DFT results

crystal; space group; case; theory; remark; result
Ca2Au2PSb; P3m1; at 2 GPa; HSE; -; lowest optical phonon at the zone centre (negative if imaginary) 52.79 cm⁻¹
Mo₃NbTi; R3m, no. 160; -; MACE-MPA-0 (machine-learned potential); without LO-TO splitting; highest zone-center phonon 260 cm-1
AuCu4Sn; F-43m; -; PET-MAD-S 1.6 (machine-learned potential); without LO-TO splitting; highest zone-center phonon 311 cm-1
Cd2GeO4; I-42m; -; HSE; -; bulk modulus 76 GPa
Ti3Cu4; I4/mmm; -; PBEsol+DMFT; -; "largest lasting moment of a d shell in the paramagnet 0.380 μB; largest instantaneous moment of a d shell 1.698 μB; mass enhancement of the quasiparticles 1.341"
CAl₄Cl₆O; R3m, no. 160; -; rVV10; -; formation energy -1.11 eV/atom
CdSiPBi; I2₁2₁2₁, no. 24; +2.4% [010] uniaxial strain; LDA; -; lowest optical phonon at the zone centre (negative if imaginary) 32.59 cm⁻¹
SnBa₂O₄; Pbam, no. 55; -; HSE12; -; bulk modulus 104 GPa
GaInHf₄O₂; P6̄m2, no. 187; -; GGA-PBEsol; -; lowest optical phonon at the zone centre (negative if imaginary) 51.05 cm⁻¹
Rh₂AlSi; P4/mmm, no. 123; -; MACE-MPA-0 (machine-learned potential); without LO-TO splitting; highest zone-center phonon 383 cm-1
Pd₂LaCaAs₂; P3̄m1, no. 164; +2.4% [112̄0] uniaxial strain; HSE12s+SOC; -; "density of states within about 0.2 eV of the Fermi level 0.224 states/eV per atom; uniaxial stress, positive in tension 2.612 GPa"
Ni₃CoSi₈; Pm3̄m, no. 221; -1.5% [110] uniaxial strain; HSE; -; calculated band gap 0.00 eV